formula, case, theory, remark, N(film)–Rh(electrode) contacts per unit interface area [per nm²], closest N(film)···Rh(electrode) contact [Å], mean separation of film N and electrode Rh atoms in contact across the interface [Å], O(film)–Rh(electrode) contacts per unit interface area [per nm²], closest O(film)···Rh(electrode) contact [Å], mean separation of film O and electrode Rh atoms in contact across the interface [Å]
a shorted capacitor of polar (Pca21) Hf0.5Zr0.5O2 (111) between Rh(111) electrodes, "6 cation planes thick, ordered alloy, fcc Rh strained to fit the film, abrupt single-domain model, polarization counted from cubic fluorite, with 1/2 N added for each outermost cation at its top interface, polarized toward the top interface, at the interface that the polarization points toward", r²SCAN+rVV10, not checked against measurements, 13.3, 1.89, 1.98, 6.6, 2.17, 2.18